Crystal  Symmetry  System  Functional  Remark  ⁴⁷Ti quadrupolar coupling constant [MHz]  η
rutile titania  P42/mnm  Al-H pair (Al_Ti–H_i), charge -1, spin 1/2, about C1 symmetry, nucleus: Ti with 6 O at 1.87 to 2.05 Å, 2.89 Å from the atom with the most spin  HSE06  not checked against measurements  15.9  0.21